Calculated properties

When InAs/InAs0.8125Sb0.1875 on InAs(001) is calculated with HSE06 + SOC, the ΔE_c (second layer relative to the first layer) is 0.0529 eV, the ΔE_v (first layer relative to the second layer) is -0.241 eV, the calculated band gap of the first layer is 0.300 eV and the calculated band gap of the second layer is 0.112 eV. We ran r2SCAN+rVV10 on ZnSe (110)/BaSnO3 (110) and found that its interface separation energy is 1.18 J/m2, its minimum interfacial distance is 1.99 Å and its interface dipole barrier is 1.32 eV.